First-principles data

r2SCAN meta-GGA predicts that Al2GaP2As (space group #44) has an a-axis lattice constant of 3.915 Å, a lattice constant b of 3.915 Å, a cell length c of 16.58 Å, a ρ of 3.404 g/cc, an average distance from each atom to its closest neighbor of 2.387 Å and a shortest interatomic distance d_min of 2.375 Å.
HSE06 hybrid DFT gives MgPb4S4Se (space group #12) an a-axis lattice constant of 13.78 Å, a lattice constant b of 4.142 Å, a cell length c of 10.32 Å, a ρ of 6.888 g/cc, an average distance from each atom to its closest neighbor of 2.759 Å and a cell angle beta (conventional cell) of 119.8 degrees.
r2SCAN meta-GGA predicts that Sn substituting for In in ScIr2In (space group Fm-3m) (1 in 8) has an a-axis lattice constant of 6.418 Å, a mean dopant–neighbour distance over the 8 closest atoms of 2.761 Å and a ΔV/V (per-atom volumes) of 0.089 %.
DFT (PBEsol) predicts that a substitutional Pt impurity at the Rh site (PtRh) in intermetallic LaRh2Zn3 (space group #191) (1 out of 12) has an a-axis lattice constant of 5.362 Å, a cell length c of 4.117 Å, a mean dopant–neighbour distance over the 6 closest atoms of 2.591 Å and a ΔV/V (per-atom volumes) of 0.406 %.
r2SCAN meta-GGA predicts that CaTaNi6 (space group P4/mmm) has an a-axis lattice constant of 3.713 Å, a cell length c of 7.445 Å, a ρ of 9.275 g/cc, an average distance from each atom to its closest neighbor of 2.553 Å and a mean bond length at the Ni site for 12-fold coordination of 2.629 Å.
r2SCAN meta-GGA gives intermetallic Au5In (space group #10) an a-axis lattice constant of 4.156 Å, a lattice constant b of 4.145 Å and a cell length c of 6.614 Å.
r2SCAN meta-GGA predicts that ordered Hf0.5Zr0.5NbSn (space group #42) has an a-axis lattice constant of 5.729 Å, a lattice constant b of 5.735 Å, a cell length c of 15.39 Å, a ρ of 9.101 g/cc, an average distance from each atom to its closest neighbor of 2.894 Å and a mean bond length at the Nb site for 8-fold coordination of 2.901 Å.
r2SCAN meta-GGA gives a substitutional Mo impurity at the Ta site (Mo_Ta) (site 2 of 3) in titanium tantalum vanadium carbide Ti3Ta3V2C4 (space group #156) (1 out of 12) an a-axis lattice constant of 3.079 Å, a cell length c of 18.84 Å, a mean dopant–neighbour distance over the 6 closest atoms of 2.213 Å and a ΔV/V (per-atom volumes) of -0.200 %.